First-principles data

When an O dangling bond on an O with a single Al neighbor near the interface of amorphous Al$_2$O$_3$ on single-layer WSe$_2$ (1.1 Å into the amorphous Al2O3 from interface 2, total charge 0, reaction: O-H → bare O + H on a nearby anion) is calculated with HISS (remark: one path at one site in one model; not checked against measurements), the energy of the initial state relative to the neutral passivated site alone is 0.15 eV, the energy of the transition state relative to the neutral passivated site alone is 1.21 eV and the energy of the final state relative to the neutral passivated site alone is 0.98 eV.